Calculated properties

- clean (010) face of orthorhombic NiSi (Pnma, shortest axis b), surface Ni atom (bonded to 4 Si, and to Cl and W of the adsorbate; 0.3 Å above the adsorbate-free surface's top heavy atom) beside intact adsorbed WOCl4, coverage 0.89 per nm²: r²SCAN ΔSCF on r²SCAN+rVV10 geometries (remark: its lab check passed, but had no case like this; the thin slab distorts; the surface is metastable, as it has a lower form; its calibration, in a metal, may not carry over; at best metastable, as a reacted form is lower) core-level Ni 2p3/2 binding energy (from the Fermi level, calibrated to one measured line) 853.02 eV
- clean NiAl(110), surface Ni atom (bonded to 6 Al and 4 Ni, and to Si of the adsorbate; 0.1 Å below the adsorbate-free surface's top heavy atom) beside reacted SiH3Cl (split into SiH3 (on Ni) and Cl (on Al and Ni)), coverage 1.08 per nm²: RPBE ΔSCF on r²SCAN+rVV10 geometries (remark: its lab check passed, but had no case like this; other products may be lower) core-level Ni 2p3/2 binding energy (from the Fermi level, calibrated to one measured line) 853.14 eV, core-level Ni 2p3/2 binding-energy shift (relative to the substrate's own line) 0.26 eV